DFT results

## P diffusion along the coincidence interface between Cu (111) and the (0001) face of β-Si3N4, periodic interface cell with 9:1 surface cells, 0° between the lattices, Si3N4 strain -0.3% × -0.3%
r²SCAN results
remark: this method missed its lab check; an idealized interface; may depend on the cell's width
diffusion barrier of the P interstitial or interstitialcy along [-101]: 1.39 eV
diffusion barrier of the P interstitial or interstitialcy along [1-21]: 1.39 eV